At the DFT (r2SCAN) level, CrAg3Se4 (space group P-43m) shows a net moment of 0.15 μB per atom. According to HLE17, Ni$_{2}$ZrSnO$_{6}$ (space group No. 146) (spin-polarized, FM) has a net moment of 0.40 μB per atom. According to GAM, KRuBi$_{2}$O$_{6}$ (space group No. 146) ((0001) in-plane biaxial strain of -3.6%) has a net moment of 0.30 μB per atom. According to DFT (r2SCAN), TiAg$_{5}$ (space group No. 65) (at the lattice parameters of MnAg$_{5}$) has a net moment of 0.27 μB per atom. According to v2-sregTM, MnB$_{4}$ (space group No. 71) ((100) in-plane biaxial strain of +1.2%) has a net moment of 0.12 μB per atom. According to DFT (LDA), NpSi$_{2}$ (space group No. 15) (uniaxial [010] strain of +3.6%, laterally clamped) has a net moment of 0.00 μB per atom. At the DFT-PBEsol level, Ni$_{2}$Au (space group No. 164) shows a net moment of 0.40 μB per atom. According to hybrid DFT (HSE06), MnFe$_{3}$PtNi$_{3}$ (space group No. 8) (+1.2% [010]/[001] shear strain) (remark: not the ground state) has a net moment of 2.01 μB per atom. According to LAK, RbMoBr$_{6}$ (space group No. 166) has a net moment of 0.12 μB per atom. At the DFT-PBEsol level, Ni$_{7}$Cu$_{2}$ (space group No. 162) (pressure: 12 GPa) shows a net moment of 0.38 μB per atom. At the DFT-PBEsol level, LaCeCu$_{2}$Ge$_{2}$ (space group No. 187) shows a net moment of 0.13 μB per atom. At the DFT-PBEsol level, Ba$_{2}$RuFeO$_{6}$ (space group No. 225) (uniaxially strained by -1.5% along [111]) shows a net moment of 0.66 μB per atom. At the DFT-PBEsol level, GdCoGe3 (space group I4mm) (on the lattice of LaCoGe3) shows a net moment of 1.37 μB per atom. At the PBEsol+SOC level, Cd$_{2}$Mn$_{2}$SSe$_{3}$ (space group No. 1) (uniaxially strained by +2.4% along [001]) shows a net moment of 0.00 μB per atom. At the HISS level, Ca$_{3}$CoO (space group No. 221) (up-up-down spin configuration) shows a net moment of 0.01 μB per atom. At the DFT (LDA) level, Fe$_{3}$B$_{2}$ (space group No. 127) shows a net moment of 0.98 μB per atom.